Computed values

monoclinic HfO2 in P21/c, La on Hf's site next to Sn on Hf's site, charge 0, spin 1/2, about C1 symmetry, nucleus: O with 3 Hf at 2.05 to 2.12 Å, 2.7 Å from the atom with the most spin by PBEsol on HSE06 geometries => isotropic ¹⁷O hyperfine coupling a -3.64 MHz, axial ¹⁷O hyperfine coupling b (A∥ = a + 2b) -6.08 MHz, quadrupole coupling eQVzz/h of ¹⁷O 0.57 MHz, net spin on the atom (in its Voronoi cell) 0.037 electrons
corundum (alumina), Ta-for-Al substitution, charge +1, spin 1/2, about C1 symmetry, nucleus: O with 3 Al at 1.84 to 2.01 Å and 1 Ta at 1.99 Å, 1.99 Å from the atom with the most spin by DD-PBE0 on HSE06 geometries => isotropic ¹⁷O hyperfine coupling a -0.84 MHz, axial ¹⁷O hyperfine coupling b (A∥ = a + 2b) -7.85 MHz, quadrupole coupling eQVzz/h of ¹⁷O 1.73 MHz, net spin on the atom (in its Voronoi cell) 0.068 electrons
β-gallium oxide in C2/m, Rh-for-Ga substitution, charge +2, spin 1, on the Ga site with 6 O at a mean 2.00 Å, about Cs symmetry, nucleus: O with 1 Rh at 1.91 Å and 2 Ga at 1.91 Å, 1.91 Å from the atom with the most spin by r²SCAN on HSE06 geometries (remark: in a test radical the isotropic part was over 25% off the all-electron value) => isotropic ¹⁷O hyperfine coupling a -15.9 MHz, axial ¹⁷O hyperfine coupling b (A∥ = a + 2b) -13.3 MHz
m-zirconia, Sc-for-Zr substitution, charge 0, spin 1/2, about C1 symmetry, nucleus: O with 2 Zr at 2.02 to 2.13 Å and 1 Sc at 2.06 Å, 2.79 Å from the atom with the most spin by r²SCAN on HSE06 geometries (remark: a lower, rearranged state exists; in a test radical the isotropic part was over 25% off the all-electron value) => isotropic ¹⁷O hyperfine coupling a -7.57 MHz, axial ¹⁷O hyperfine coupling b (A∥ = a + 2b) -7.32 MHz
HZO (HfZrO4) in Pc, Fe-for-Hf substitution, polar orthorhombic phase, Hf and Zr in alternate (001) planes, charge +1, spin 5/2, about C1 symmetry, nucleus: O with 1 Fe at 1.86 Å and 2 Zr at 2.10 to 2.25 Å, 1.86 Å from the atom with the most spin by r²SCAN on HSE06 geometries (remark: a lower, rearranged state exists; in a test radical the isotropic part was over 25% off the all-electron value) => isotropic ¹⁷O hyperfine coupling a -7.33 MHz, axial ¹⁷O hyperfine coupling b (A∥ = a + 2b) 2.48 MHz